Simulation summary

crystal & system & functional & remark & energy change on moving the solute from its most stable bulk Mo site to the most stable segregation site (negative if bound) [eV] \\
\hline
Mg impurity in a Σ13 [-111](431) symmetric tilt boundary of BCC Mo & number of solute atoms per unit GB area = 0.99 nm⁻² & RPBE & the same calculation in r2SCAN missed its lab check & -0.44 \\